crystal	symmetry	theory	result
Rb2InGaF6	R-3	r²SCAN	occupation n_4p per Rb atom 6.0; occupied Rb 4p band centre relative to the VBM -9.88 eV; occupation n_5s per In atom 1.8; occupied In 5s band centre relative to the VBM -1.30 eV; occupation n_5p per In atom 0.5; occupied In 5p band centre relative to the VBM -4.89 eV
Mg₁₄VZn	P6̄m2, #187	r²SCAN	occupation n_3d per V atom 4.2; E_F-referenced center of mass of the occupied V 3d partial DOS -1.05 eV; occupation n_3d per Zn atom 10; E_F-referenced center of mass of the occupied Zn 3d partial DOS -7.36 eV
Ca₃AuGa₃Sn₂	P6̄2m, #189	r²SCAN	occupation n_5d per Au atom 9.6; E_F-referenced center of mass of the occupied Au 5d partial DOS -5.10 eV; occupation n_4s per Ga atom 1.3; E_F-referenced center of mass of the occupied Ga 4s partial DOS -6.20 eV; occupation n_4p per Ga atom 2.4; E_F-referenced center of mass of the occupied Ga 4p partial DOS -3.14 eV
InVTe3	P21/m	r2SCAN+rVV10	occupation n_5s per In atom 1.2; occupied In 5s band centre relative to the VBM -5.91 eV; occupation n_5p per In atom 1.7; occupation n_3d per V atom 3.8; occupied V 3d band centre relative to the VBM -1.32 eV; occupation n_5s per Te atom 1.8
C16H13CuIN2P	P-1	r2SCAN+rVV10	occupation n_2p per N atom 3.4; occupied N 2p band centre relative to the VBM -5.37 eV; occupation n_1s per H atom 0.7; occupied H 1s band centre relative to the VBM -6.63 eV; occupation n_3d per Cu atom 9.7; occupied Cu 3d band centre relative to the VBM -1.28 eV
allochalcoselite (PbCu₆O₂(SeO₃)₂Cl₅)	-	r2SCAN+U+rVV10	occupation n_6s per Pb atom 1.9; occupied Pb 6s band centre relative to the VBM -6.07 eV; occupation n_6p per Pb atom 0.9; occupied Pb 6p band centre relative to the VBM -3.43 eV; occupation n_3d per Cu atom 9.3; occupied Cu 3d band centre relative to the VBM -3.29 eV
Rb₅ErMo₄O₁₆	P2/c, #13	r²SCAN	occupation n_4p per Rb atom 6.0; occupied Rb 4p band centre relative to the VBM -8.19 eV; occupation n_5d per Er atom 1.1; occupied Er 5d band centre relative to the VBM -2.60 eV; occupation n_4d per Mo atom 3.4; occupied Mo 4d band centre relative to the VBM -3.25 eV
KAl(BH₄)₄	Fddd, #70	r²SCAN	occupation n_1s per H atom 1.0; occupied H 1s band centre relative to the VBM -2.30 eV